Formula, Space group, Functional, Result
Gd3Tl5, Cmcm, DFT (r2SCAN), 5d-projected local density of states at the Fermi level per eV per gadolinium atom 0.75; 4f-projected local density of states at the Fermi level per eV per gadolinium atom 0.055; 6s-projected local density of states at the Fermi level per eV per thallium atom 0.035; 6p-projected local density of states at the Fermi level per eV per thallium atom 0.30
tetragonal Al1 Mn5 Ti4, #123, DFT (r2SCAN), 3d-projected local density of states at the Fermi level per eV per titanium atom 0.66; 3d-projected local density of states at the Fermi level per eV per manganese atom 0.82; 3p-projected local density of states at the Fermi level per eV per aluminum atom 0.21
rhombohedral Ag2 Al7 La3, #166, DFT (r2SCAN), 5d-projected local density of states at the Fermi level per eV per lanthanum atom 0.75; 4f-projected local density of states at the Fermi level per eV per lanthanum atom 0.069; 4d-projected local density of states at the Fermi level per eV per silver atom 0.041; 3p-projected local density of states at the Fermi level per eV per aluminum atom 0.26
monoclinic At3 Br4 Rb8, #12, r2SCAN+rVV10, 6p-projected local density of states at the Fermi level per eV per astatine atom 0.018; 4p-projected local density of states at the Fermi level per eV per bromine atom 0.009
FeRu2Ir3, P21/m, DFT (r2SCAN), 3d-projected local density of states at the Fermi level per eV per iron atom 0.74; 4d-projected local density of states at the Fermi level per eV per ruthenium atom 1.11; 5d-projected local density of states at the Fermi level per eV per iridium atom 0.77
orthorhombic Al2 Ge1 Pd5, #55, DFT (r2SCAN), 4d-projected local density of states at the Fermi level per eV per palladium atom 0.28; 3p-projected local density of states at the Fermi level per eV per aluminum atom 0.42; 4s-projected local density of states at the Fermi level per eV per germanium atom 0.077; 4p-projected local density of states at the Fermi level per eV per germanium atom 0.30
monoclinic ordered SrPt3Ge0.5Si0.5, #12, DFT (r2SCAN), 4d-projected local density of states at the Fermi level per eV per strontium atom 0.13; 5d-projected local density of states at the Fermi level per eV per platinum atom 0.19; 4s-projected local density of states at the Fermi level per eV per germanium atom 0.024; 4p-projected local density of states at the Fermi level per eV per germanium atom 0.31; 3p-projected local density of states at the Fermi level per eV per silicon atom 0.24
La2Ru2GaSn, Cm, DFT (r2SCAN), 5d-projected local density of states at the Fermi level per eV per lanthanum atom 0.39; 4f-projected local density of states at the Fermi level per eV per lanthanum atom 0.098; 4d-projected local density of states at the Fermi level per eV per ruthenium atom 0.76; 4s-projected local density of states at the Fermi level per eV per gallium atom 0.085; 4p-projected local density of states at the Fermi level per eV per gallium atom 0.50; 5s-projected local density of states at the Fermi level per eV per tin atom 0.036
tetragonal Ga7 La2 Rh1, #115, DFT (r2SCAN), 5d-projected local density of states at the Fermi level per eV per lanthanum atom 0.49; 4f-projected local density of states at the Fermi level per eV per lanthanum atom 0.084; 4d-projected local density of states at the Fermi level per eV per rhodium atom 0.65; 4s-projected local density of states at the Fermi level per eV per gallium atom 0.036; 4p-projected local density of states at the Fermi level per eV per gallium atom 0.19
MnPd2Cu, Fm-3m, DFT (r2SCAN), 3d-projected local density of states at the Fermi level per eV per manganese atom 0.17; 4d-projected local density of states at the Fermi level per eV per palladium atom 0.069; 3d-projected local density of states at the Fermi level per eV per copper atom 0.078
CmIr2, Fd-3m, DFT (r2SCAN), N_6d(EF) of curium in states/(eV·Cm atom) 0.24; N_5f(EF) of curium in states/(eV·Cm atom) 0.045; 5d-projected local density of states at the Fermi level per eV per iridium atom 0.49
Mg3RhAl3Ge2, P-62m, DFT (r2SCAN), 4d-projected local density of states at the Fermi level per eV per rhodium atom 0.23; 3p-projected local density of states at the Fermi level per eV per aluminum atom 0.41; 4s-projected local density of states at the Fermi level per eV per germanium atom 0.032; 4p-projected local density of states at the Fermi level per eV per germanium atom 0.71
Y4Ta2Ge3C3, C2/c, DFT (r2SCAN), 4d-projected local density of states at the Fermi level per eV per yttrium atom 0.44; 5d-projected local density of states at the Fermi level per eV per tantalum atom 0.58; 4s-projected local density of states at the Fermi level per eV per germanium atom 0.012; 4p-projected local density of states at the Fermi level per eV per germanium atom 0.15; 2p-projected local density of states at the Fermi level per eV per carbon atom 0.082
rhombohedral Al7 Au2 Ca3, #166, DFT (r2SCAN), 3d-projected local density of states at the Fermi level per eV per calcium atom 0.41; 5d-projected local density of states at the Fermi level per eV per gold atom 0.073; 3p-projected local density of states at the Fermi level per eV per aluminum atom 0.33
tetragonal Co2 Ni4 Sc1, #139, DFT (r2SCAN), 3d-projected local density of states at the Fermi level per eV per scandium atom 0.51; 3d-projected local density of states at the Fermi level per eV per cobalt atom 0.92; 3d-projected local density of states at the Fermi level per eV per nickel atom 1.18
La6TeBr8, R-3, r2SCAN+rVV10, 5d-projected local density of states at the Fermi level per eV per lanthanum atom 0.84; 4f-projected local density of states at the Fermi level per eV per lanthanum atom 0.25; 5s-projected local density of states at the Fermi level per eV per tellurium atom 0.00; 5p-projected local density of states at the Fermi level per eV per tellurium atom 0.050; 4p-projected local density of states at the Fermi level per eV per bromine atom 0.036
rhombohedral F3 Zn1, #167, DFT (r2SCAN), 3d-projected local density of states at the Fermi level per eV per zinc atom 0.24; 2p-projected local density of states at the Fermi level per eV per fluorine atom 0.28
Sc4CoAg, F-43m, DFT (r2SCAN), 3d-projected local density of states at the Fermi level per eV per scandium atom 1.19; 3d-projected local density of states at the Fermi level per eV per cobalt atom 0.57; 4d-projected local density of states at the Fermi level per eV per silver atom 0.032
hexagonal Cr1 Ga2 Hf6, #189, DFT (r2SCAN), 5d-projected local density of states at the Fermi level per eV per hafnium atom 0.71; 3d-projected local density of states at the Fermi level per eV per chromium atom 0.35; 4s-projected local density of states at the Fermi level per eV per gallium atom 0.014; 4p-projected local density of states at the Fermi level per eV per gallium atom 0.24
monoclinic Bi3 Ca3 Rh1, #12, r2SCAN+rVV10, 3d-projected local density of states at the Fermi level per eV per calcium atom 0.32; 4d-projected local density of states at the Fermi level per eV per rhodium atom 0.88; 6s-projected local density of states at the Fermi level per eV per bismuth atom 0.030; 6p-projected local density of states at the Fermi level per eV per bismuth atom 0.51
tetragonal B4 Mn1 Nb5 Ru10, #83, DFT (r2SCAN), 4d-projected local density of states at the Fermi level per eV per niobium atom 0.46; 3d-projected local density of states at the Fermi level per eV per manganese atom 0.64; 4d-projected local density of states at the Fermi level per eV per ruthenium atom 0.34; 2p-projected local density of states at the Fermi level per eV per boron atom 0.075
monoclinic La4 P1 Pd1 Te2, #10, r2SCAN+rVV10, 5d-projected local density of states at the Fermi level per eV per lanthanum atom 1.04; 4f-projected local density of states at the Fermi level per eV per lanthanum atom 0.086; 4d-projected local density of states at the Fermi level per eV per palladium atom 0.10; 3p-projected local density of states at the Fermi level per eV per phosphorus atom 0.086; 5s-projected local density of states at the Fermi level per eV per tellurium atom 0.011; 5p-projected local density of states at the Fermi level per eV per tellurium atom 0.065
tetragonal Ga1 Ni1 V1, #107, DFT (r2SCAN), 3d-projected local density of states at the Fermi level per eV per vanadium atom 0.98; 3d-projected local density of states at the Fermi level per eV per nickel atom 0.84; 4s-projected local density of states at the Fermi level per eV per gallium atom 0.031; 4p-projected local density of states at the Fermi level per eV per gallium atom 0.14
rhombohedral Br1 Cl1 O1 Pa1, #160, r2SCAN+rVV10, 6d-projected local density of states at the Fermi level per eV per protactinium atom 0.013; 5f-projected local density of states at the Fermi level per eV per protactinium atom 0.24; 2p-projected local density of states at the Fermi level per eV per oxygen atom 0.003; 4p-projected local density of states at the Fermi level per eV per bromine atom 0.003; 3p-projected local density of states at the Fermi level per eV per chlorine atom 0.003
rhombohedral Hf4 In1 S8, #166, r2SCAN+rVV10, 5s-projected local density of states at the Fermi level per eV per indium atom 0.054; 5p-projected local density of states at the Fermi level per eV per indium atom 0.052; 5d-projected local density of states at the Fermi level per eV per hafnium atom 0.71; 3p-projected local density of states at the Fermi level per eV per sulfur atom 0.093
orthorhombic Sb3 Te1, #63, r2SCAN+rVV10, 5s-projected local density of states at the Fermi level per eV per antimony atom 0.058; 5p-projected local density of states at the Fermi level per eV per antimony atom 0.42; 5s-projected local density of states at the Fermi level per eV per tellurium atom 0.045; 5p-projected local density of states at the Fermi level per eV per tellurium atom 0.36
orthorhombic Mg7 Sr1 Zn5, #44, DFT (r2SCAN), 4d-projected local density of states at the Fermi level per eV per strontium atom 0.92; 3d-projected local density of states at the Fermi level per eV per zinc atom 0.005
monoclinic Au7 In2 Si2 Sr1, #12, DFT (r2SCAN), 4d-projected local density of states at the Fermi level per eV per strontium atom 0.47; 5d-projected local density of states at the Fermi level per eV per gold atom 0.078; 5s-projected local density of states at the Fermi level per eV per indium atom 0.13; 5p-projected local density of states at the Fermi level per eV per indium atom 0.56; 3p-projected local density of states at the Fermi level per eV per silicon atom 0.28
cubic Ba4 Bi3 La1 O12, #229, DFT (r2SCAN), 5d-projected local density of states at the Fermi level per eV per barium atom 0.002; 5d-projected local density of states at the Fermi level per eV per lanthanum atom 0.12; 4f-projected local density of states at the Fermi level per eV per lanthanum atom 0.064; 6s-projected local density of states at the Fermi level per eV per bismuth atom 0.30; 6p-projected local density of states at the Fermi level per eV per bismuth atom 0.056; 2p-projected local density of states at the Fermi level per eV per oxygen atom 0.17
tetragonal Au1 Mg4 Sn3, #123, DFT (r2SCAN), 5d-projected local density of states at the Fermi level per eV per gold atom 0.048; 5s-projected local density of states at the Fermi level per eV per tin atom 0.072; 5p-projected local density of states at the Fermi level per eV per tin atom 0.43
monoclinic La2 Ni3 Zn2, #12, DFT (r2SCAN), 5d-projected local density of states at the Fermi level per eV per lanthanum atom 0.71; 4f-projected local density of states at the Fermi level per eV per lanthanum atom 0.085; 3d-projected local density of states at the Fermi level per eV per nickel atom 0.46; 3d-projected local density of states at the Fermi level per eV per zinc atom 0.008
rhombohedral Au2 Sr1 Zn1, #166, DFT (r2SCAN), 4d-projected local density of states at the Fermi level per eV per strontium atom 0.39; 5d-projected local density of states at the Fermi level per eV per gold atom 0.046; 3d-projected local density of states at the Fermi level per eV per zinc atom 0.005